First-principles data

formula, system, method, remark, "log10 of the site-normalized backward rate constant in s⁻¹ at unit coverages, 300 °C"
decomposition of SiHCl3* to SiHCl2* + Cl* over Ni/Si-terminated NiSi(111) in the presence of coadsorbed CO (8.6 nm⁻²), slab area 1.16 × 10⁻¹⁴ cm² per cell, harmonic transition-state theory on rev-vdW-DF2, "this method missed its lab check on clean surfaces' barriers; the surface itself rearranges; the layer rearranges into a higher form than its reference, and a lower one may exist; the barrier may be too high, as the path starts above the reactants' lowest state; further bonds break past the saddle", -7.5
the reaction Rh(cyclo[C(CHCH3)CHCHCHCH])(chd)* → Rh(chd)* + cyclo[C(CHCH3)CHCHCHCH]* on Rh(100), "chd: 1,3-cyclohexadiene", harmonic transition-state theory on r2SCAN+rVV10//rev-vdW-DF2, "the same calculation in rev-vdW-DF2 missed its lab check on barriers; the barrier may be far too high, as the path may not begin at the reactant's lowest pose; the path may not begin at the reactant's pose; DFT didn't follow the whole path", 7.0